DFT results

DFT (r2SCAN) predicts that aluminium arsenide [F-43m] (tensile loading in the [110] direction, uniaxial stress state) has a d(Al–As) of the most stretched bond at tensile strain ε = 0% of 2.457 Å, a d(Al–As) of the most stretched bond at tensile strain ε = 1% of 2.466 Å, a d(Al–As) of the most stretched bond at tensile strain ε = 2.5% of 2.478 Å, a d(Al–As) of the most stretched bond at tensile strain ε = 5% of 2.500 Å, a d(Al–As) of the most stretched bond at tensile strain ε = 7.5% of 2.523 Å and a d(Al–As) of the most stretched bond at tensile strain ε = 10% of 2.549 Å.